Computed values

O_3≡Si• defect near the SiO2/Si(001) interface (model 2), 2.6 Å into the amorphous SiO2 from interface 1, total charge 0, reaction: Si• + H2O → Si-OH + H
functional: r²SCAN+rVV10 + transition-state theory with a kT/h prefactor
remark: one path at one site in one model; not checked against measurements
decadic logarithm of the forward rate constant in 1/s, corrected for zero-point energy, at 125 °C: 2.6
decadic logarithm of the forward rate constant in 1/s, corrected for zero-point energy, at 400 °C: 7.1
decadic logarithm of the ZPVE-corrected rate constant of the reverse reaction in s⁻¹ at 125 °C: -5.8
decadic logarithm of the ZPVE-corrected rate constant of the reverse reaction in s⁻¹ at 400 °C: 2.1